Simulation summary

compound  system  method  ground-state QTAIM charge of Cu [e]  Bader charge on Cu in the core-hole state, including the charge of the hole [e]
adsorbate-free Cu(100)  surface Cu atom (bonded to 8 Cu, and to Hf of the adsorbate; 0.3 Å below the adsorbate-free surface's top heavy atom) beside intact adsorbed HfCl4, coverage 0.99 per nm²  r²SCAN on r²SCAN+rVV10 geometries  -0.41  0.04